Computed values

Compound & Space group & System & Theory & Remark & Unpaired electron count at charge 0 & Unpaired electron count at charge -1 & Unpaired electron count at charge -2 & on-site magnetic moment of Ar in the -1 charge state, integrated over the PAW sphere [μB] \\
\hline
Al$_7$BN$_8$ & Cm, monoclinic & Ar at an interstitial site, alloy with an ordered atomic arrangement & DFT (r2SCAN) & the spin is unsure; a lower state may be missing & 0.0 & 1 & 0.0 & 0.02 \\